DFT results

HSE06 run on Zr2ZnIn [Pmmm, orthorhombic] finished: bulk modulus B = 102 GPa
MACE-MPA-0 (machine-learned potential) run on SrNiSi [P4/nmm, tetragonal] finished: bulk modulus B = 41 GPa
MACE-MPA-0 (machine-learned potential) run on BaCu2Si2N [I4/mmm, tetragonal] finished: bulk modulus B = 81 GPa
SevenNet-0 (machine-learned potential) run on Ca2HgO3 [R-3m] finished: bulk modulus B = 78 GPa
rigid-ion Morse (force field) run on ZnSnO3 [R32, rhombohedral] finished: bulk modulus B = 160 GPa
PBEsol run on InB4PSb3As [P1, triclinic] finished: bulk modulus B = 99 GPa
PBEsol run on NaLaOsH6 [F-43m, cubic] finished: bulk modulus B = 64 GPa
PBEsol run on Pb2Ge3C [Cm, monoclinic] finished: bulk modulus B = 60 GPa
PET-OMat-S (machine-learned potential) run on Pb2Sn2SeSTe2 [P2/m] finished: bulk modulus B = 43 GPa
MACE-MPA-0 (machine-learned potential) run on In3BAsSb3 [Pm] finished: bulk modulus B = 46 GPa
LDA run on Cu3ScIn2O6 [C2/m, monoclinic] finished: bulk modulus B = 151 GPa
PBEsol run on Li2V2SeS5 [P1, triclinic] (remark: doubtful: it relaxed to a cell whose proportions differ from the given one's by over 8%) finished: bulk modulus B = 20 GPa